Calculated properties

monoclinic HfO2 (P21/c), Mo_Hf by DD-RSH-CAM -> nearest-neighbour Mo–O distance, charge state +2 1.81 Å, Mo displacement from the ideal lattice site, charge state +2 0.06 Å, nearest-neighbour Mo–O distance, charge state +1 1.87 Å, Mo displacement from the ideal lattice site, charge state +1 0.07 Å, nearest-neighbour Mo–O distance, charge state 0 2.00 Å, Mo displacement from the ideal lattice site, charge state 0 0.05 Å
gas-phase reaction [Sc(NEtMe)3]2 → 2 Sc(NEtMe)3 by a collision-limit estimate on r2SCAN-D4//PBE0-D3(BJ) (remark: not checked against measurements) -> log10 of the upper limit to the high-pressure-limit rate constant (s⁻¹) at 200 °C -5.0, log10 of the upper limit to the high-pressure-limit rate constant (s⁻¹) at 300 °C -0.5, log10 of the upper limit to the high-pressure-limit rate constant (s⁻¹) at 400 °C 2.7
gaseous Rh(O2CH), name: (formato)rhodium by binary-encounter-Bethe (BEB) theory on Hartree-Fock orbitals with an ωB97M-V threshold (remark: not checked against measurements; Hartree-Fock's electronic state may differ from DFT's) -> peak electron-impact total ionization cross section (TICS) 10.5 Å², electron impact energy at maximum σ_ion 88 eV
InGaZnO4 in the amorphous phase, In atom (bonded to 6 O at 2.07 to 2.32 Å), sample 4, generated by quenching, no defect introduced by HSE06 on r2SCAN geometries (remark: such values missed their lab check, which had only other elements; a learned potential made the glass) -> nuclear quadrupole interaction constant C_Q(¹¹⁵In) -213 MHz
Cl-elimination step cyclo[CH(SiCl2)CHCHCHCH]* → cyclo[CH(SiCl)CHCHCHCH]* + Cl* on a CoSi(100) slab with Co/Si termination by harmonic transition-state theory on r2SCAN+rVV10//rev-vdW-DF2 (remark: the same calculation in rev-vdW-DF2 missed its lab check on barriers; the slab's lower magnetic state isn't used) -> 200 °C forward rate constant, log10(k/s⁻¹) 11.1, 300 °C forward rate constant, log10(k/s⁻¹) 11.2, 400 °C forward rate constant, log10(k/s⁻¹) 11.3, lg(k_rev/s⁻¹) at 300 °C, site-normalised, unit coverages 10.1
gaseous Al(OiPr)2, name: diisopropoxoaluminium by r2SCAN-D4//ωB97X-D3(BJ) (remark: not checked against measurements) -> vertical ionisation energy (VIE) 7.85 eV, adiabatic ionization energy (rearranged cation) 6.54 eV, E(neutral) − E(anion) with both at the neutral equilibrium geometry 0.93 eV, adiabatic electron affinity 1.40 eV, VDE of the anion 1.80 eV
bixbyite In2O3 (Ia-3), vanadium at the In position, lowest-energy configuration for each charge state by HSE06 (remark: not checked against measurements) -> hydrostatic strain-induced shift in formation energy for charge state q = +2 at ΔV/V = -1.5%, with EF at the valence band maximum -96 meV, hydrostatic strain-induced shift in formation energy for charge state q = +2 at ΔV/V = +1.5%, with EF at the valence band maximum 82 meV, formation energy shift for q = +2 at EF = EV under -2% in-plane biaxial strain on (001), energetically preferred orientation -111 meV, formation energy shift for q = +2 at EF = EV under +2% in-plane biaxial strain on (001), energetically preferred orientation 91 meV, ΔE_form (-1% strain, uniaxial stress ∥ [110], q = +2, EF at VBM, most stable orientation) -33 meV, ΔE_form (+1% strain, uniaxial stress ∥ [110], q = +2, EF at VBM, most stable orientation) -16 meV
Ru(0001) (clean surface), FC6H4NH2 adsorbed, 1.01 nm² of surface per supercell by r2SCAN+rVV10 -> dipole moment change per cell upon adsorption (positive end outward = positive) 0.74 e Å, adsorption-induced change in work function, ΔW -1.35 eV, zero-point vibrational energy correction to E_ads -0.05 eV, harmonic adsorption entropy at 250 °C and 1 bar -209 J/(mol K)
HfSi (Pnma), 0.2 at.% excess Si by r2SCAN + transition-state theory with r2SCAN vibrations (remark: this method missed its lab check on diffusion in compounds; a lower path may exist) -> local Arrhenius slope at 300 °C, as an activation energy, of the net-transport (not tracer) diffusivity of Si in the b direction 3.13 eV, log₁₀(Db / cm² s⁻¹) for net Si transport at 100 °C (non-tracer) -48.4, log₁₀(Db / cm² s⁻¹) for net Si transport at 300 °C (non-tracer) -33.6, log₁₀(Db / cm² s⁻¹) for net Si transport at 400 °C (non-tracer) -29.5, pre-exponential factor of the net-transport (non-tracer) diffusion coefficient of Si along the b axis 8e-07 cm²/s, activation volume ΔV* of the net-transport diffusion coefficient of Si along b (not the tracer coefficient) 1.15 atomic volumes
N on O's site in a stack of orthorhombic Hf0.5Zr0.5O2 between W(001) electrodes with 6.0 more O per nm², electrode termination layer at interface 1, bonded to 1 W and 2 Zr atoms, sheet density 7.5×10¹³/cm² by LAK (remark: one site in one model; the defect moves or rebonds away from this site; includes another atom's leaving its site; includes a wider rearrangement of the stack; only its sign was checked against measurements) -> ΔΦe, positive for increasing effective work function -0.14 eV
amorphous In-Ga-Zn-O (In:Ga:Zn = 3:1:2), O atom (of a hydroxyl; neighbours Zn at 1.94 Å (which has 4 O), In at 2.23 Å (6 O), Ga at 2.33 Å (5 O); H at 0.980 Å; 0.98 Å from the defect) at interstitial H (charge -1; as a hydroxyl; nearest metals Zn at 2.5 Å, Ga at 2.9 Å, In at 2.9 Å, Ga at 2.9 Å and In at 3.0 Å) by LAK ΔSCF on r2SCAN geometries (remark: a learned potential made the glass; it may ionize in a larger cell; metals trap two of the electrons, and in HSE06 such forms are almost never as stable as charge +1; without the cell's charged background, about 0.2 eV higher per unit of positive charge) -> O 1s core-level binding energy shift relative to the O average in the defect-free film 1.73 eV
thermal ALD of Mo on the Mo(110) surface from alternating pulses of MoOCl4 and 1,3-cyclohexadiene (CHD), doses: 10 Pa for 2 s then 100 Pa for 10 s, with 5 s purges, chd: 1,3-cyclohexadiene by a mean-field microkinetic model on r2SCAN+rVV10//rev-vdW-DF2 (worse than guessing on published processes) (remark: this model missed its lab check; saturation is unsure, as dense layers rebuild the surface; no growth of Mo, with solid MoO2 favoured; that may be false, as this functional puts deposition too far uphill) -> net number of Mo atoms deposited per unit area per cycle at 100 °C 0.00 atoms/nm², net number of Mo atoms deposited per unit area per cycle at 200 °C 0.00 atoms/nm², net number of Mo atoms deposited per unit area per cycle at 300 °C 0.00 atoms/nm², net number of Mo atoms deposited per unit area per cycle at 400 °C 0.00 atoms/nm²
gaseous CuCp⁻, doublet, anion of: (cyclopentadienyl)copper by ωB97X-D3(BJ) (remark: a structure keeps a stray imaginary mode) -> shortest centre–ligand Cu–C bond distance 2.257 Å, maximum centre-to-ligand Cu–C distance 2.604 Å
C2H2 adsorbed on Rh(111) precovered with 4.0 C per nm², 1.01 nm² cell by rev-vdW-DF2 (remark: this method missed its lab check on clean surfaces) -> adsorption energy ΔE_ads (exothermic negative) -2.54 eV, adsorption energy difference from the bare surface (positive if weaker) 0.32 eV
insertion channel of the gas-phase SiF2 + TiCl4 reaction leading to Ti(SiClF2)Cl3 by ωB97X-D3(BJ) -> product Ti-Cl distance for the bond that was broken 3.74 Å, MBO(Ti···Cl) for the cleaved bond in the product 0.05, newly formed Ti–Si bond distance in the product 2.50 Å, product Mayer bond order for the newly created Ti–Si bond 0.93, newly formed Si–Cl bond distance in the product 2.03 Å, product Mayer bond order for the newly created Si–Cl bond 1.22
bare W(110), surface W atom (bonded to 10 W, and to O of the adsorbate; 0.1 Å above the adsorbate-free surface's top heavy atom) beside intact adsorbed iPrOH, coverage 0.88 per nm² by r2SCAN on r2SCAN+rVV10 geometries -> W Bader charge (ground state) 0.24 e, Bader charge on core-ionised W, counting the hole's positive charge -0.32 e
the gas-phase ligand exchange CoCp2 + AlH3 → CoHCp + AlH2Cp by PBE0-D3(BJ)//ωB97X-D3(BJ) (remark: not checked against measurements) -> heat of reaction ΔH at 298 K 64.1 kJ mol⁻¹
non-crystalline SiO2 with 4.1 surface OH groups per square nanometer, reaction O-H* + Ru(dmbd)(CO)3 → O-Ru(CO)3(dmbd·H)* (Ru(dmbd)(CO)3 = tricarbonyl(2,3-dimethylbutadiene)ruthenium) at a full inhibitor layer of butylphosphonic acid (bound by BuPO3H2 + OH* → PC4H10O3* + H2O; 3.4 per nm²), in-plane cell area 1.45 nm², pressure of the gas 10 Pa by transition-state theory on optB88-vdW//r2SCAN+rVV10 (remark: not checked against measurements; from a constrained structure, not a true saddle; one patch of a glass that a learned potential made; the slab has a lower form; with estimated vibrations) -> lg(k/s⁻¹) for the reaction starting from the adsorbed state, 250 °C -36.7
TiO2 in its anatase form, C2/c film, (112) orientation, biaxial strain of +0.5%, a ≤ b along the ideal anatase axes by LDA (remark: the same calculation in PBEsol on the r2SCAN+rVV10 structure missed its lab check) -> clamped-ion permittivity ε∞,a 6.90, bb component of the electronic dielectric tensor 6.90, ε∞ (E ∥ c) 6.30
insertion channel of the gas-phase SiH2 + Si(CH3)4 reaction leading to CH3SiH2Si(CH3)2CH3 by ωB97X-D3(BJ) -> ΔS_rxn at 298 K and 1 bar -130.3 J/(mol K), ΔZPVE from reactants to products 15.7 kJ mol⁻¹
TiO2:Hf (rutile, 2 Hf_Ti in 8 f.u.), one quasi-random cell, stress-free, space group P1, the ideal rutile cell's axes a ≤ b, single domain at 0 K and fixed strain by r2SCAN+rVV10 with PBEsol's Born charges and ε∞ (remark: this method missed its lab check; the cell is polar, so this may be a frozen ferroelectric's response; undoped rutile TiO2 comes out much too soft) -> dielectric constant along c between fields of ±1 MV/cm 95.2, dielectric polarization induced by a c-axis bias of 1 MV/cm of the stiffer polarity 8.15 μC cm⁻², electrostatic energy density stored under a c-axis field of 1 MV/cm in the stiffer sense 4.05 J/cm³, induced polarization at 1 MV/cm in the softer direction along the c axis 8.54 μC cm⁻², ESD at 1 MV/cm (along c, softer polarity) 4.31 J/cm³
amorphous In-Ga-Zn oxide (In:Ga:Zn = 1:4:1), 12 O atoms (those within 4 Å of the defect) at an O vacancy (charge 0; the missing O was bonded to 1 In and 1 Ga; nearest metals Ga at 1.6 Å, In at 1.7 Å, Ga at 2.8 Å, Zn at 3.0 Å and Ga at 3.7 Å) by r2SCAN (remark: not checked against measurements; a learned potential made the glass) -> mean O 1s binding energy shift in the initial-state approximation, relative to the same atoms without the defect 0.00 eV
hydrogen-passivated Si0.5Ge0.5(100)-2×1 surface with a single H bonded to every dimer atom, etch step (*Ge)2(*GeH)Si(OH) + H2O(g) → (*Ge)2Si(OH)2 + *GeH2 (H2O breaking the Si-Ge dimer bond), cleavage of the 2.46 Å bond of the Si initially coordinated by O at 1.66 Å and Ge at 2.39, 2.39 and 2.46 Å, cell area 1.22 nm² by r2SCAN+rVV10 (remark: one random arrangement of the alloy) -> Δμz per cell (TS − initial surface, z pointing out of the surface) 0.23 e Å, Hirshfeld charge on the reacting Ge atom at the transition state -0.06 e, Hirshfeld charge on the reacting Si atom at the transition state 0.25 e, Hirshfeld charge on the reacting O atom at the transition state -0.13 e, Hirshfeld charge on the reacting H atom at the transition state 0.14 e, change in the slab's outward dipole per simulation cell from the unreacted surface to the products before desorption -0.04 e Å
gas-phase reaction TiCl3(NHiPr) → TiCl3 + NHiPr by a collision-limit estimate on CCSD(T)//PBE0-D3(BJ) (remark: not checked against measurements) -> log10 of the upper limit to the high-pressure-limit rate constant (s⁻¹) at 200 °C -17.8, log10 of the upper limit to the high-pressure-limit rate constant (s⁻¹) at 300 °C -11.2, log10 of the upper limit to the high-pressure-limit rate constant (s⁻¹) at 400 °C -6.6